Task: estimate the r²SCAN+U result for NiBi₂O₆ (P4₂/mnm).
Answer: enthalpy of formation -1.06 eV/atom

Task: estimate the r²SCAN+rVV10 result for silver chloride (AgCl) (P6₃/mmc).
Answer: enthalpy of formation -0.60 eV/atom
Measurements on AgCl (NaCl type, Fm-3m) find a formation enthalpy of -30.36 kcal/mol, or -0.6583 eV/atom (298 K).

Q: What does r²SCAN give for B₇AsO₁₂ (P3₁)?
A: The enthalpy of formation is -2.37 eV/atom.

Q: What does r²SCAN give for Nb₆Ta₃CuBa₆K₂O₃₀ (P2/m)?
A: The enthalpy of formation is -3.02 eV/atom.

Q: What does r²SCAN give for SnAl₃MgN₅ (P2₁)?
A: The enthalpy of formation is -1.15 eV/atom.

Task: estimate the r²SCAN+rVV10 result for V₃Li₁₆S₁₁ (R3̄m).
Answer: enthalpy of formation -1.43 eV/atom

Task: estimate the r²SCAN+rVV10 result for Zr₅In₂Te₈ (C2/m).
Answer: enthalpy of formation -0.77 eV/atom

Task: estimate the r²SCAN result for GdLa₁₇O₂₄Cl₆ (P1).
Answer: enthalpy of formation -3.57 eV/atom

Q: What does r²SCAN give for Ta2CSe (P-3m1)?
A: The enthalpy of formation is -0.78 eV/atom.

Task: estimate the r²SCAN result for barium metaniobate (BaNb₂O₆) (P4).
Answer: enthalpy of formation -3.10 eV/atom

Task: estimate the r²SCAN result for Sc₆Pb₂N₃S₂ (R3̄m).
Answer: enthalpy of formation -1.67 eV/atom

Task: estimate the r²SCAN result for Ti2TaC2As2 (P-3m1).
Answer: enthalpy of formation -0.69 eV/atom

Q: What does HSE give for BaTi4O9 (Pmmn)?
A: The enthalpy of formation is -3.23 eV/atom.

Q: What does r²SCAN+rVV10 give for Hf₂ScRbTe₆ (P3̄1m)?
A: The enthalpy of formation is -1.17 eV/atom.

Task: estimate the r²SCAN result for Pb₂Zr₂C (P3̄m1).
Answer: enthalpy of formation -0.50 eV/atom

Task: estimate the r²SCAN result for Mg3Ni7B2 (R-3m).
Answer: enthalpy of formation -0.30 eV/atom

Task: estimate the r²SCAN result for InNiLaH₂ (Amm2).
Answer: enthalpy of formation -0.49 eV/atom

Task: estimate the r²SCAN result for PdRuFe₇V (P4mm).
Answer: enthalpy of formation -0.05 eV/atom

Q: What does r²SCAN give for CaBiZnO₆As (P2₁/c)?
A: The enthalpy of formation is -1.92 eV/atom.

Task: estimate the r²SCAN result for calcium thiosilicate (Ca₂SiS₄) (Fd3̄m).
Answer: enthalpy of formation -1.58 eV/atom

Q: What does r²SCAN give for InZnZr (P6₃/mmc)?
A: The enthalpy of formation is -0.36 eV/atom.

Task: estimate the r²SCAN+rVV10 result for LiAlTe2 (P-4m2).
Answer: enthalpy of formation -0.81 eV/atom

Task: estimate the r²SCAN+D4 result for MoTaSbTe₃ (Pmn2₁).
Answer: enthalpy of formation -0.18 eV/atom

Task: estimate the r²SCAN result for Pd₂LaBa (Pmn2₁).
Answer: enthalpy of formation -0.70 eV/atom